Simulation summary

r2SCAN+rVV10 predicts that the etch step *OH + *OH → *O + H2O(g) (H2O forming from OH and a neighbouring OH; once the site has reacted with 2 HF) on bare a-Al$_2$O$_3$ (at a site with one O that starts bonded to H at 0.97, Al at 1.86 and Al at 1.87 Å, whose 0.97 Å bond breaks, 1.11 nm² cell) (remark: one patch of a glass that a learned potential made) has a O-H distance at the transition state (a bond that the reaction forms) of 0.98 Å, a scissile O–H bond length in the transition structure of 2.19 Å, a transition-state O-Al bond length, shorter of the two bonds broken of 1.93 Å, a transition-state O-Al bond length, longer of the two bonds broken of 2.71 Å and a TS imaginary frequency (lower bound) of 220 1/cm.